Compound; Symmetry; Case; Method; Remark; Result
Zr2NiGa3; Cm, #8; (31-1) surface; DFT (r2SCAN); on the ZrNi side of (31−1), with the saddle 0.33 eV below the gas; ΔE‡_diss from NH3(g) (r²SCAN) 0.00 eV
ScCoSi; Pnma, #62; (201) surface; the study of a molecule's splitting in DFT (r2SCAN, on a path from the gas that only a learned potential relaxed); on (201); ΔE‡_diss from NH3(g) (r²SCAN) 0.00 eV
B2 TiCo; -; (111) surface; the study of a molecule's splitting in DFT (r2SCAN, on a path from the gas that only a learned potential relaxed); on (111); ΔE‡_diss from NH3(g) (r²SCAN) 0.00 eV
Ba2AlGe2; C2/m, #12; (001) surface; DFT (r2SCAN); on (001), N next to Ba, H to Ba and Ge; "ΔE‡_diss from NH3(g) (r²SCAN) 0.36 eV; dissociation barrier of adsorbed NH3 (r2SCAN) 0.95 eV; energy of the NH3 dissociation transition state with the r2SCAN functional 0.355 eV; DFT-r2SCAN energy of side-by-side NH3 dissociation products -1.03 eV"